Calculated properties

Formula; System; Functional; Minimum WBI(Te–O, ligand); Highest Wiberg index of the Te–O bonds to the ligand; Te–O(oxo) Wiberg bond order; Lowest Wiberg index between tellurium and a hydroxo ligand; Highest Wiberg bond index (WBI) between Te and a hydroxide ligand
aqueous [TeO(H3SiO4)2(OH)3]⁻; "octahedral, singlet, ligand bound by 2 O, protonated at O ×6; ligand, in any protonation state: silicate"; ωB97M-V/SMD//B3LYP-D4 with no outer waters; 0.50; 0.53; 0.83; 0.57; 0.60